First-principles data

[r²SCAN+rVV10] a shorted capacitor of polar (Pca21) HfO2 (111) between Ru(0001) electrodes, 6 cation planes thick, hcp Ru strained to fit the film, abrupt single-domain model, polarization counted from cubic fluorite, polarized from bottom to top, with one O vacancy just under cation plane 3 from the bottom (by its place in the cubic fluorite), on a site that is fourfold in the bulk, one per 45 Å², neutral cell (remark: not checked against measurements): formation energy of a vacancy with respect to O2 at 0 K, without correction = 6.74 eV, net electrons gained by the bottom electrode's host atoms from the defect (QTAIM) = 0.03, electron donation from the defect to the top electrode (TE) atoms by Bader partitioning = 0.02
[PBEsol with a finer k-mesh on r²SCAN+rVV10 geometries] a shorted capacitor of wurtzite AlN (0001) between W(110) electrodes, 8 cation planes thick, bcc W strained to fit the film, abrupt single-domain model, polarized from bottom to top, with one N vacancy in the layer of cation plane 6 from the bottom, one per 42 Å², neutral cell (remark: not checked against measurements): formation energy of a vacancy with respect to N2 at 0 K, without correction = 5.09 eV